{"compound": "CsNaCl2", "space_group": "Fddd, orthorhombic", "method": "PBE", "crystallographic density Dx [g/cm³]": 2.58, "E_coh [eV/atom]": 2.99}
{"compound": "FeBe4Al", "space_group": "F-43m", "method": "r2SCAN", "crystallographic density Dx [g/cm³]": 3.63, "E_coh [eV/atom]": 4.10, "electronic DOS g(EF) [per eV per atom]": 0.26}
{"compound": "LiFeTiO4", "space_group": "P4122, tetragonal", "method": "r2SCAN+U", "crystallographic density Dx [g/cm³]": 4.01, "decomposition energy (negative if stable) [meV atom⁻¹]": 25}
{"compound": "Sr2EuSnS4", "space_group": "P2/m, monoclinic", "method": "r2SCAN", "crystallographic density Dx [g/cm³]": 4.48, "decomposition energy (negative if stable) [meV atom⁻¹]": 56, "E_coh [eV/atom]": 4.52}
{"compound": "CrVI2Br2", "space_group": "C2/c, monoclinic", "method": "r2SCAN+U+rVV10", "crystallographic density Dx [g/cm³]": 4.85, "decomposition energy (negative if stable) [meV atom⁻¹]": 26}
{"compound": "Na2In2GeSe6", "space_group": "Cc, monoclinic", "expt.": "density = 4.38 g/cm³ (monoclinic, calculated from X-ray cell)", "method": "r2SCAN+rVV10", "crystallographic density Dx [g/cm³]": 4.37, "decomposition energy (negative if stable) [meV atom⁻¹]": -3, "E_coh [eV/atom]": 3.35}
{"compound": "CrFeGe3", "space_group": "P-4c2, tetragonal", "method": "r2SCAN", "crystallographic density Dx [g/cm³]": 7.37, "decomposition energy (negative if stable) [meV atom⁻¹]": 183, "E_coh [eV/atom]": 3.80, "electronic DOS g(EF) [per eV per atom]": 0.20}
{"compound": "La5Cr3Tc3O18", "space_group": "P1, triclinic", "method": "r2SCAN", "crystallographic density Dx [g/cm³]": 6.64, "decomposition energy (negative if stable) [meV atom⁻¹]": 30, "E_coh [eV/atom]": 6.26}
{"compound": "Ba2Mn2NiSb4", "space_group": "P4mm, tetragonal", "method": "PBE", "crystallographic density Dx [g/cm³]": 6.38, "decomposition energy (negative if stable) [meV atom⁻¹]": 56, "E_coh [eV/atom]": 3.50, "electronic DOS g(EF) [per eV per atom]": 0.49}
{"compound": "K2PdBr3Cl", "space_group": "Amm2", "method": "r2SCAN+rVV10", "crystallographic density Dx [g/cm³]": 3.49, "decomposition energy (negative if stable) [meV atom⁻¹]": 0, "E_coh [eV/atom]": 3.13}
{"compound": "Na4Zr2Si3O12", "space_group": "R-3c", "method": "r2SCAN", "crystallographic density Dx [g/cm³]": 3.39, "decomposition energy (negative if stable) [meV atom⁻¹]": 2, "E_coh [eV/atom]": 6.02}
{"compound": "barium monosilicide", "space_group": "Cmcm, orthorhombic", "expt.": "density = 4.433 g/cm³ (X-ray)", "method": "r2SCAN", "crystallographic density Dx [g/cm³]": 4.35, "decomposition energy (negative if stable) [meV atom⁻¹]": -30, "electronic DOS g(EF) [per eV per atom]": 0.24}